First-principles data

According to PBEsol, cobalt incorporated on the nickel sublattice at the Σ5 (310) symmetric tilt grain boundary about [001] in CsCl-type NiAl (1.29 solute atoms/nm²) (remark: not checked against measurements; the solute's site lies off the boundary plane) has a segregation energy from the same sort of site in bulk NiAl (negative if bound) (most stable site) of 0.02 eV.